DFT results

formula	case	theory	remark	result
CH₂N(CH₂)CHCH(ads) → CH₂NCH₂(ads) + C₂H₂(ads) on δ-Ni₂Si(100) with Ni termination, axes b < a < c	-	r²SCAN+rVV10//rev-vdW-DF2	not checked against measurements	reaction energy with each species adsorbed separately -0.09 eV
adsorbed layer of O atoms on Si-terminated NbSi₂(10-12)	A = 1.53 nm²	r²SCAN+rVV10//rev-vdW-DF2	not checked against measurements	mean formation energy per adsorbate at 0.7 per nm², against O₂(g) -3.95 eV